| Crystal | Symmetry | System | Method | Remark | Result |
|---|---|---|---|---|---|
| Ba2SrSb2 | P-3m1 | - | vdW-DF-cx | - | second-order elastic constant C13 20.23 GPa; second-order elastic constant C33 44.17 GPa; second-order elastic constant C44 15.12 GPa; isotropic Poisson ratio (VRH) 0.338; isotropic aggregate VP 3.057 km/s; S-wave velocity of the polycrystalline material 1.512 km/s |
| ZnSeF | C2 | - | HSE06 hybrid DFT | - | calculated band gap 2.5 eV |
| Sr2IrGaN | P4/mmm | - | SevenNet-l3i5 (machine-learned potential) | - | enthalpy of formation -0.4 eV atom⁻¹ |
| Y3Zr2TiN6 | C2/m | - | WC | doubtful: it includes the strain energy of another functional's geometry | ΔE_mix vs. R-3m YTiN2 and R-3m YZrN2 14.36 meV/atom |
| Hf2Nb2N3 | Imm2 | - | AM05 | - | volume per atom 12 Å3/atom |
| Nb2PtAu | P4/mmm | - | HSE06 hybrid DFT | - | second-order elastic constant C44 143.9 GPa; isotropic Poisson ratio (VRH) 0.303; isotropic aggregate VP 4.976 km/s; S-wave velocity of the polycrystalline material 2.646 km/s; Debye temperature (elastic) 345.4 K |
| ScInZnSe3 | Cmcm | +2% biaxial strain in the (010) plane | PET-OMAD-S (machine-learned potential) | - | volume per atom 24 Å3/atom |
| Li2InGaS3Se | P1 | - | DFT (PBEsol) | - | volume per atom 22 Å3/atom |